[PBEsol] tetragonal ordered Hf0.75Zr0.25O2 (P-4m2, no. 115), biaxially strained by -2% in the (110) plane: wavenumber of the lowest-lying optical phonon at the Brillouin zone centre (negative if imaginary) = 54.05 cm⁻¹, average high-frequency dielectric constant = 5.299, zero-frequency electronic refractive index (directional average) = 2.302
[PET-OMat-S (machine-learned potential)] monoclinic AgRhSi2 (P21/m, no. 11): wavenumber of the lowest-lying optical phonon at the Brillouin zone centre (negative if imaginary) = 63.76 cm⁻¹